Computed values

MgZn₃S₂Te₂ (space group P3m1, No. 156); DFT (PBE); average electron effective mass 0.13 m_e
MoSeTe (space group P-3m1, No. 164), biaxially strained by -1.2% in the (0001) plane; rev-vdW-DF2; hole eff. mass (directional harmonic avg.) 1.617 m_e; energy difference ΔE with respect to the unstrained lattice 3.965 meV per atom; average in-plane stress (tensile positive) -2.245 GPa
CsWN₂F (space group P4/mmm, No. 123); DFT (PBE); mean density of states in a window of roughly ±0.2 eV centred on EF 0.396 states/eV per atom
PbZnF₄ (space group Cmmm, No. 65), cell parameters taken from CdZnF₄; DFT-LDA; calculated min. direct gap 3.435 eV